Relaxed structures from a DFT study of an ordered alloy with Zn on 1 of 8 Ga sites in GaAs (F-43m); neutral Ga7ZnAs8 cell of symmetry F-43m, in shear on (111) along [11-2]

They can include metastable forms, forms that only their symmetry keeps from distorting, and reference structures, such as a clean host or a free molecule. Many lattices were held, and may come from another functional.

The crystal with its guest (Ga7ZnAs8), relaxed in r2SCAN with the lattice free:
{"group": "R3m", "cell": {"a": 8.005, "c": 19.603}, "sites": [["As", "3a", 0, 0, 0.3747], ["As", "3a", 0, 0, 0.8762], ["As", "9b", 0.0009, 0.5004, 0.8751], ["As", "9b", 0.1684, 0.3368, 0.7079], ["Ga", "3a", 0, 0, 0.5], ["Ga", "9b", 0.0036, 0.5018, 0.4991], ["Ga", "9b", 0.1685, 0.337, 0.3343], ["Zn", "3a", 0, 0, 0]]}
